Calculations on trigonal PdAuIn$_{2}$ (P$\bar{3}$m1, no. 164) ((0001) plane strained biaxially by -1.5%) with r2SCAN yield a lattice strain perpendicular to the (0001) planes of 1.341 %.

With PBEsol, we obtain for tetragonal MgAg$_{2}$SnSe$_{4}$ (P$\bar{4}$2m, no. 111) (uniaxial [001] strain of -1.5%) a volume per atom of 26.6 Å³ per atom.